Calculations on Pd2CuZn (C2/m) with PBEsol yield a transverse speed of sound in a polycrystal of 2.295 km/s and an elastic Debye temperature of 322.4 K.

Calculations on Pb6SeSTe4 (C2/m) with PBEsol yield a transverse speed of sound in a polycrystal of 1.836 km/s and an elastic Debye temperature of 193.1 K.

Calculations on La2YMoO6 (P1) with WC (remark: not the ground state; doubtful: it includes the strain energy of another functional's geometry) yield a formation energy of -3.15 eV per atom.

With BLYP, we obtain for VPd2 (Cmcm) (in the unit cell of VCu2) a calculated band gap of 0.00 eV.